According to rev-vdW-DF2//r2SCAN+rVV10, the etch step (*N)2SiF2 + HF(g) + H2O(g) → (*N)SiF3 + *NH + H2O(g) (HF breaking the Si-N back bond, with H2O as the proton's relay; once the site has reacted with 1 HF) on amorphous Si3N4 with 4.3 NH2 and 4.3 NH per nm² (at the Si that starts bonded to F at 1.59, F at 1.61, N at 1.73 and N at 1.75 Å, whose 1.73 Å bond breaks, 1.16 nm² cell) (remark: not checked against measurements; one patch of a glass that a learned potential made; one site of one small amorphous model; the surface is metastable, as it has a lower form) has an energy of co-adsorption of both molecules prior to reaction (exothermic negative) of -1.07 eV and a net energy change from separated reactants to separated products at the best site located of -1.25 eV. According to scalar-relativistic r2SCAN, a pair of neutral Cd and La atoms in vacuum (lowest state found, impact parameter b = 0, vs. E_cm) (remark: not checked against measurements; r2SCAN's free La atom has a configuration that isn't the lowest in CCSD(T)) has a r_min(E = 1 eV) of 2.418 Å, a r_min(E = 3 eV) of 2.195 Å, a r_min(E = 10 eV) of 1.876 Å, a r_min(E = 30 eV) of 1.565 Å and a r_min(E = 100 eV) of 1.243 Å. At the DFT-PBEsol level, Pt5Ga3 (Cmmm, No. 65) (structure optimized with r2SCAN, axes chosen so that b > a > c) (remark: the lattice has imaginary phonons at 295 K in one or more functionals) shows a ballistic-limit conductance per cross-sectional area, current crossing the (111) plane of 0.526 ×10¹⁵ S/m². At the CCSD(T)//ωB97X-D3(BJ) level, gas-phase C2H4⁺ formation via e⁻ + ZnCl2(C2H4) → ZnCl2 + C2H4⁺ + 2e⁻ (remark: not checked against measurements) shows a reaction threshold energy from thermochemistry at 0 K of 10.83 eV.